Ge(100) with a LaSeF(10-10) overlayer; r²SCAN+rVV10; work of separation W_sep 0.388 J/m²; shortest nearest-neighbor distance across the interface 2.16 Å; dipole-induced potential shift at the interface -0.709 eV
AgGaTe2(101) with a Ti2AlN(0001) overlayer; r²SCAN+rVV10; shortest nearest-neighbor distance across the interface 2.58 Å; dipole-induced potential shift at the interface -0.345 eV
F in Ni at 600 K; DFT-r2SCAN; grain-boundary segregation free energy ΔG_seg -1.42 eV; ΔE_seg (deepest site) -1.42 eV; change in crystal volume due to one solute atom 3.30 Å3
BaO(100) with a BaF2(111) overlayer; r²SCAN+rVV10; work of separation W_sep 0.540 J/m²; shortest nearest-neighbor distance across the interface 2.68 Å; dipole-induced potential shift at the interface 0.415 eV
BaZrN2(001)/Sr3Ti2O7(001) heterostructure; r²SCAN+rVV10 with HSE06 band edges; valence band step from Sr3Ti2O7 to BaZrN2 1.77 eV; conduction band step from Sr3Ti2O7 to BaZrN2 0.297 eV
K3HSe2O8 in C2/c; r²SCAN+rVV10; bulk modulus K 31 GPa
BaBiO3(10-1)/BiInO3(010) heterostructure; r²SCAN+rVV10 with HSE06 band edges; valence band step from BiInO3 to BaBiO3 0.381 eV; conduction band step from BiInO3 to BaBiO3 -2.87 eV
PrSF(001) with a HfTe3(001) overlayer; r²SCAN+rVV10 (remark: this method failed a lab check: work of separation); work of separation W_sep 0.396 J/m²
Nb7B6C3 in Cmmm; r²SCAN+rVV10; r2SCAN+rVV10 work of adhesion W_ad with Zn(0001) 1.77 J/m²; W_ad/W_coh with Zn(0001) (r²SCAN+rVV10) 1.485
FePt(101)/AcBr3(10-10) stack; r²SCAN+rVV10 with HSE06 band edges (remark: this method failed a lab check: a barrier's change between two metals on one substrate); n-type SBH 1.91 eV; p-type SBH 3.02 eV
RuS2(100)/tetragonal BaTiO3(100) heterostructure; r²SCAN+rVV10 with HSE06 band edges; valence band step from BaTiO3 to RuS2 0.506 eV; conduction band step from BaTiO3 to RuS2 -1.03 eV
YOI on MoSTe; HSE06 with r²SCAN's spin-orbit shift; theoretical band gap E_g of MoSTe 1.49 eV; theoretical band gap E_g of YOI 4.44 eV
BaCu2Se2(001)/CuAlS2(110) heterostructure; r²SCAN+rVV10 with HSE06 band edges; valence band step from CuAlS2 to BaCu2Se2 0.294 eV; conduction band step from CuAlS2 to BaCu2Se2 -1.15 eV
P63mc MgTe(11-20) on I4/mmm Sr3Ti2O7(001); r²SCAN+rVV10 with HSE06 band edges; valence band step from Sr3Ti2O7 to MgTe 1.74 eV; conduction band step from Sr3Ti2O7 to MgTe 1.41 eV
K2MgH4(001) with a SiS2(010) overlayer; r²SCAN+rVV10; work of separation W_sep 0.164 J/m²; shortest nearest-neighbor distance across the interface 3.55 Å; dipole-induced potential shift at the interface 0.105 eV
interface between Cr(110) and YAlO3(010) (orthorhombic perovskite type); r²SCAN+rVV10 with HSE06 band edges; n-type SBH 3.34 eV